a-InGaZnO (In:Ga:Zn = 2:2:1), Ga atom (neighbours O at 1.82, 1.84, 1.85 and 1.87 Å; nearest metal Ga at 3.16 Å), defect-free, quenched sample 3 | HSE06 ΔSCF on r2SCAN geometries (remark: not checked against measurements; a learned potential made the glass) | Ga 2p core-level binding energy shift relative to the Ga average in the defect-free film: -0.16 eV
reaction N<sub>2</sub>H<sub>4</sub>* + O* → NH<sub>2</sub>NH* + OH* on the W(110) surface | harmonic transition-state theory on rev-vdW-DF2 (remark: this method missed its lab check on barriers; the barrier may be too low, as DFT didn't follow the whole path) | log₁₀(k<sub>1</sub>/s⁻¹), forward step, per site with θ = 1 for each adsorbed reactant, T = 200 °C: 7.4 | log₁₀(k<sub>1</sub>/s⁻¹), forward step, per site with θ = 1 for each adsorbed reactant, T = 300 °C: 8.3 | log₁₀(k<sub>1</sub>/s⁻¹), forward step, per site with θ = 1 for each adsorbed reactant, T = 400 °C: 9.0 | log10 of the backward rate constant in site⁻¹ s⁻¹ at 300 °C and unit coverages: 8.0
reaction Ru(dmbd)(CO)* → Ru(CO)* + dmbd* on Ru(10-15), dmbd: 2,3-dimethylbutadiene | rev-vdW-DF2 (remark: this method missed its lab check; the saddle has no imaginary mode on a rigid slab; the barrier may be too low, as DFT didn't follow the whole path) | activation energy from the adsorbed reactant: 0.41 eV
bond cleavage in SiH<sub>2</sub>Cl<sub>2</sub>* giving SiHCl<sub>2</sub>* + H* on Si-terminated C54-TiSi<sub>2</sub>(111) after preadsorption of 10.3 Cl atoms nm⁻², 1.36 nm² cell | RPBE//rev-vdW-DF2 (remark: the surface itself rearranges; the layer rearranges into a lower form than its reference; an adsorbed state may be short-lived; the layer has a lower arrangement that the search missed; counts from the reactant's rearranged layer; the top may be too high, as its layer is in a higher form than the reactant's; may include a further rebuilding of the surface; the reactant is unbound in this method, so this means little) | activation energy from the adsorbed reactant: 2.38 eV
cubic TiN (space group Fm-3m, no. 225), (111) crystal face, with N as the outermost atomic layer,, unreconstructed | LDA on rescaled PBEsol geometries (remark: not checked against measurements) | surface energy γ (chemical potentials midway between the pure elements' limits): 4.21 J m-2
SiO<sub>2</sub> (amorphous, OH coverage 4.1 nm⁻²), reaction O-H* + SiH2(NHtBu)2 → O-SiH(NHtBu)2* + H2 (first ligand exchange), 1.45 nm² cell | r2SCAN+rVV10 (remark: one patch of a glass that a learned potential made) | new Si-O bond length in the product: 1.64 Å
interstitial Ru in amorphous Zr<sub>2</sub>Al<sub>2</sub>O<sub>7</sub>, Fermi level at mid-gap | HSE06 on r2SCAN geometries (remark: not checked against measurements; a learned potential made the glass) | lowest-energy charge state: 2 e
melt-quenched amorphous InGaZnO<sub>4</sub> (quench rate 3 K/ps), Zn atom (bonded to 4 O; 3.24 Å from the defect) at an O vacancy holding one H (charge -1; as H on metal; the missing O was bonded to 2 In and 1 Ga; nearest metals Ga at 1.5 Å, In at 1.8 Å, In at 2.3 Å, Zn at 3.1 Å and Zn at 3.2 Å) | HSE06 on r2SCAN geometries (remark: such values missed their lab check; a learned potential made the glass; it may ionize in a larger cell; metals trap two of the electrons, and in HSE06 such forms are almost never as stable as charge +1) | electric quadrupole interaction constant C_Q(⁶⁷Zn): -19.8 MHz